DFT results

We ran r2SCAN meta-GGA on Nb₃₆PdSi₂₃ (Pmm2) (non-spin-polarized) and found that its calculated band gap is 0.00 eV.

When HfSnO4 (Cmmm) is calculated with evGW0 from r2SCAN, the least direct gap by evGW0 is 4.97 eV.

We ran r2SCAN meta-GGA on Nb₂Pt (100) (P4₂/mnm) and found that its work function is 4.46 eV.

When Ra₂ZrS₄ (I4/mmm) is calculated with HSE06 hybrid DFT, the calculated band gap is 1.52 eV.

We ran r2SCAN meta-GGA on HfNb6Mo2 (C2/m) and found that its density is 9.61 g/cm³, its energy above competing phases is 13 meV/atom, its cohesive energy is 6.30 eV/atom and its states at Fermi level is 1.07 per eV per atom.

We ran r2SCAN, from the Fermi surface on TiRh₇ (Fm-3m) and found that its mean plasma frequency is 6.86 eV.

We ran r2SCAN+rVV10 on Hg₃Sb₂As₄ (C2/c) and found that its volume is 26.0 Å³/atom.

We ran r2SCAN meta-GGA on CaCdSi₂As₄ (I-4) and found that its magnetic moment is 0.00 μB/atom.

When Fe₃Rh₂Ga₃ (R3m) is calculated with r2SCAN meta-GGA (remark: the magnetic order is undecided), the largest atomic moment is 3.10 μB, the magnetisation is 0.00 T, the size of the spin polarisation at Fermi level is 0.00 % and the lead of parallel spins over the best other order is -1 meV per magnetic atom.

We ran r2SCAN+rVV10 on Ti₅Bi (Cmmm) and found that its volume is 18.4 Å³/atom.

When K₂S₃ (Cmc2₁) is calculated with r2SCAN+rVV10, the magnetic moment is 0.00 μB/atom.

We ran r2SCAN meta-GGA on Ag₂CuPS₄ (I-4) and found that its formation energy is -0.29 eV/atom.

When SmNi₂Sn₂ (100) (P2₁/m) (non-spin-polarized) is calculated with r2SCAN meta-GGA, the work function is 4.25 eV.

We ran RPBE on Pd₃Sn₂Sb (010) (Cmcm) and found that its surface energy is 0.61 J/m2.

We ran r2SCAN+rVV10 on Sc₁₀Bi₃Te₃ (P-62m) and found that its bulk modulus is 75 GPa.

We ran r2SCAN+rVV10 on Y₅S₇ (20-3) (C2/m) and found that its work function is 3.89 eV.

We ran DFT (PBEsol) on La₃NiIr₂ (Pnma) and found that its volume is 22.9 Å³/atom.

When Si₂Te (Cmcm) is calculated with r2SCAN+rVV10, the exfoliation energy is 20.3 meV/Å² and the exfoliation energy without the dispersion term is 5.64 meV/Å².

We ran an estimate of Ce³⁺'s light (r2SCAN+U ΔSCF and a learned potential's force constants) on Sr₂PO₃N (Pnma) and found that its estimated Stokes shift of Ce³⁺ is 0.40 eV and its estimated width of each of Ce³⁺'s two emission bands at 300 K is 252 meV.

When Zr₂CuSi₂ (311) (C2/m) is calculated with r2SCAN meta-GGA, the work function is 3.89 eV.

When the (121) surface of KAu3Sn3 (Pmmn) is calculated with the study of adsorption in HSE06 (starting from r2SCAN's structures), the adsorption energy of H by HSE06 is -0.10 eV.

We ran r2SCAN meta-GGA on TbNi₃Cu₂ (20-21) (P6/mmm) (non-spin-polarized) and found that its surface energy is 1.90 J/m2.

We ran r2SCAN meta-GGA on Zr₆Ni₂N (C2/m) and found that its bulk modulus is 128 GPa.

We ran HSE06, of the electrons alone, at long wavelengths on Hg₃Mo₂O₉ (P2₁/m) and found that its birefringence is 0.250 and its refractive index is 1.747.